First-principles data

formula & symmetry & method & result \\
\hline
ZrRhIrIn & I-4m2 & r²SCAN & nearest-neighbour Rh–In distance 2.82 angstrom; nearest-neighbour Zr–Ir distance 2.82 angstrom; nearest-neighbour Zr–Rh distance 2.82 angstrom \\
orthorhombic Al1 Ba3 Ga1 Si2 & Imm2 & r²SCAN & nearest-neighbour Ga–Al distance 2.53 angstrom; nearest-neighbour Al–Si distance 2.54 angstrom; nearest-neighbour Ga–Si distance 2.54 angstrom; nearest-neighbour Ba–Ga distance 3.48 angstrom; nearest-neighbour Ba–Si distance 3.48 angstrom \\
rhombohedral Ba2 Ge1 Pt6 Sb1 & R3̄m & r²SCAN & nearest-neighbour Pt–Ge distance 2.49 angstrom; nearest-neighbour Pt–Sb distance 2.57 angstrom; nearest-neighbour Ba–Pt distance 3.25 angstrom \\
monoclinic As2 Ba6 I3 Sb1 & C2/m & r2SCAN+rVV10 & nearest-neighbour Ba–As distance 3.26 angstrom; nearest-neighbour Ba–Sb distance 3.39 angstrom; nearest-neighbour Ba–I distance 3.62 angstrom \\
tetragonal Ge1 S1 Y1 & P4/nmm & r²SCAN & nearest-neighbour Ge–Ge distance 2.66 angstrom; nearest-neighbour Y–S distance 2.76 angstrom \\
trigonal NaDy(SO₄)₂·H₂O & P3₁21 & r²SCAN & nearest-neighbour H–O distance 0.96 angstrom; nearest-neighbour S–O distance 1.47 angstrom; nearest-neighbour Dy–O distance 2.36 angstrom; nearest-neighbour Na–O distance 2.36 angstrom \\
rhombohedral In1 Se1 Y2 & R3̄m & r2SCAN+rVV10 & nearest-neighbour Y–Se distance 2.88 angstrom; nearest-neighbour Y–In distance 3.12 angstrom \\
monoclinic Cr2 O8 Rb1 Rh1 & C2/m & r²SCAN & nearest-neighbour Cr–O distance 1.60 angstrom; nearest-neighbour Rh–O distance 1.95 angstrom; nearest-neighbour Rb–O distance 2.93 angstrom \\
tetragonal Al2 Nb1 Sc1 & P4/mmm & r²SCAN & nearest-neighbour Nb–Al distance 2.92 angstrom; nearest-neighbour Sc–Al distance 2.92 angstrom \\
SrMgPtGa2 & Imm2 & r²SCAN & nearest-neighbour Pt–Ga distance 2.49 angstrom; nearest-neighbour Mg–Pt distance 2.61 angstrom; nearest-neighbour Sr–Ga distance 3.32 angstrom \\
Cs3Sn2(SO4)2Cl3 & C2/m & r²SCAN & nearest-neighbour S–O distance 1.46 angstrom; nearest-neighbour Sn–O distance 2.23 angstrom; nearest-neighbour Sn–Cl distance 2.52 angstrom; nearest-neighbour Cs–O distance 3.04 angstrom \\
HfZrCu4Al2 & P-6m2 & r²SCAN & nearest-neighbour Cu–Al distance 2.51 angstrom; nearest-neighbour Hf–Cu distance 2.68 angstrom; nearest-neighbour Zr–Cu distance 2.71 angstrom \\
Pt3Bi2Sb & Cmcm & r²SCAN & nearest-neighbour Pt–Sb distance 2.74 angstrom; nearest-neighbour Pt–Pt distance 2.77 angstrom; nearest-neighbour Pt–Bi distance 2.88 angstrom \\
orthorhombic Mn2 Pd2 Pt1 & Immm & r²SCAN & nearest-neighbour Mn–Pd distance 2.68 angstrom; nearest-neighbour Mn–Pt distance 2.73 angstrom \\
trigonal Ag6 Br5 F1 & P3m1 & r2SCAN+rVV10 & nearest-neighbour Ag–F distance 2.30 angstrom; nearest-neighbour Ag–Br distance 2.65 angstrom \\
epsilon-copper(I) antimonide & - & r²SCAN & nearest-neighbour Cu–Cu distance 2.57 angstrom; nearest-neighbour Cu–Sb distance 2.72 angstrom \\
rhombohedral F7 In2 Rb1 Zn2 & R32 & r²SCAN & nearest-neighbour Zn–F distance 1.89 angstrom; nearest-neighbour In–F distance 2.29 angstrom; nearest-neighbour Rb–F distance 2.89 angstrom \\
rhombohedral Ga1 Ge1 Ni2 O6 & R3 & r2SCAN+U & nearest-neighbour Ge–O distance 1.86 angstrom; nearest-neighbour Ga–O distance 1.91 angstrom; nearest-neighbour Ni–O distance 1.96 angstrom \\
ZrOsP & P-62m & r²SCAN & nearest-neighbour Os–P distance 2.47 angstrom; nearest-neighbour Zr–P distance 2.68 angstrom \\
MnZn4Po5 & I-4 & r2SCAN+rVV10 & nearest-neighbour Zn–Po distance 2.72 angstrom; nearest-neighbour Mn–Po distance 2.80 angstrom \\
Ba2PmPaS6 & P21/c & r2SCAN+rVV10 & nearest-neighbour Pa–S distance 2.62 angstrom; nearest-neighbour Pm–S distance 2.77 angstrom; nearest-neighbour Ba–S distance 3.14 angstrom \\
NiGaSi & P4/nmm & r²SCAN & nearest-neighbour Ni–Si distance 2.30 angstrom; nearest-neighbour Ni–Ga distance 2.46 angstrom \\
tetragonal Cr1 Mn4 Ti3 & P4/mmm & r²SCAN & nearest-neighbour Ti–Mn distance 2.58 angstrom; nearest-neighbour Cr–Mn distance 2.60 angstrom \\
orthorhombic Al5 Ca1 Mg7 & Imm2 & r²SCAN & nearest-neighbour Al–Al distance 2.78 angstrom; nearest-neighbour Mg–Al distance 2.86 angstrom; nearest-neighbour Mg–Mg distance 2.94 angstrom; nearest-neighbour Ca–Mg distance 3.43 angstrom \\